[r2SCAN-D4/SMD//B3LYP-D4] aqueous-phase reaction of HF2⁻ with Ge(GeH3)2F-GeH3 (Ge cluster model) that breaks the Ge-Ge bond, 3 extra explicit H2O, [etchant] = 1 M, associative pathway (remark: this method missed its lab check; no saddle was found, so a constrained structure stands in for it): Gibbs energy of the first transition state relative to the separated reactants (Ge-F forms, 25 °C) = 41.8 kJ/mol
[HISS] interstitial Cl in amorphous Ga-Zn oxide (Ga:Zn = 1:2), at a site where it rests at charge -1 as a chloride ion, with Cl bonded to Zn at 2.34 Å, Zn at 2.39 Å, Zn at 2.55 Å, Fermi level at the conduction band minimum, against ½Cl2 (remark: a learned potential made the glass; not checked against measurements; one site in one model): formation energy (charge -1) = -1.80 eV
[optB88-vdW//r2SCAN+rVV10] a-MoO3 surface (4.1 OH nm⁻²) representing the native oxide of molybdenum, reaction O-H* + Hf(MeCp)2Me(OMe) → O-Hf(MeCp)2Me* + MeOH (Hf(MeCp)2Me(OMe) = methoxo(methyl)bis(methylcyclopentadienyl)hafnium), surface cell area 1.46 nm² (remark: r2SCAN+rVV10 missed its lab check on barriers; from a constrained structure, not a true saddle; one patch of a glass that a learned potential made): transition-state energy (relative to the separated reactants) = -1.15 eV
[HSE06] HfO2/SiO2 doped with Al on (001)-oriented Si, O atom (bonded to 2 Si at 1.66 to 1.68 Å and 1 Hf at 2.74 Å; 0.8 Å into the amorphous SiO2 from the SiO2/HfO2 interface nearest the channel's lower face) in a stack (remark: one small model of the interface): intrinsic-atomic-orbital (IAO) charge of O (ground state) = -0.91 e